Calculated properties

[SevenNet-0 (machine-learned potential)] Nb2CAl [R-3m, rhombohedral]: cell volume per atom = 14.8 Å³ per atom